substitutional hafnium on an tungsten site in a-Ta40W35Si25, site average | RPBE on r²SCAN geometries (remark: not checked against measurements; a learned potential made the glass; only 1 site gave a value; sites were chosen for an easy hop of the host's atom) | binding energy with an adjacent tungsten vacancy, positive when binding is favorable: -0.25 eV | vacancy exchange barrier with a neighboring W vacancy: 1.78 eV | difference in vacancy-mediated diffusion activation energy from W self-diffusion, taken as barrier difference less vacancy binding energy: -0.56 eV
substitutional niobium on an tungsten site in a-W4N, site average | PBEsol on r²SCAN geometries (remark: not checked against measurements; a learned potential made the glass; only 2 sites gave a value; sites were chosen for an easy hop of the host's atom) | binding energy with an adjacent tungsten vacancy, positive when binding is favorable: 0.16 eV | difference in vacancy-mediated diffusion activation energy from W self-diffusion, taken as barrier difference less vacancy binding energy: -0.75 eV
substitutional magnesium on an tungsten site in a-Ta40W35Si25, site average | PBEsol on r²SCAN geometries (remark: not checked against measurements; a learned potential made the glass; only 1 site gave a value; sites were chosen for an easy hop of the host's atom) | binding energy with an adjacent tungsten vacancy, positive when binding is favorable: -0.07 eV | vacancy exchange barrier with a neighboring W vacancy: 1.49 eV | difference in vacancy-mediated diffusion activation energy from W self-diffusion, taken as barrier difference less vacancy binding energy: -1.18 eV
substitutional lanthanum on an tungsten site in a-W39Si23N38, site average | RPBE on r²SCAN geometries (remark: not checked against measurements; a learned potential made the glass; only 1 site gave a value; sites were chosen for an easy hop of the host's atom) | binding energy with an adjacent tungsten vacancy, positive when binding is favorable: -0.15 eV
substitutional boron on an tungsten site in a-W50Si20N30, site average | PBEsol on r²SCAN geometries (remark: not checked against measurements; a learned potential made the glass; some hops don't start from their lowest state; some hops differ from the host atom's; only 2 sites gave a value; sites were chosen for an easy hop of the host's atom) | binding energy with an adjacent tungsten vacancy, positive when binding is favorable: -0.11 eV | difference in vacancy-mediated diffusion activation energy from W self-diffusion, taken as barrier difference less vacancy binding energy: 0.23 eV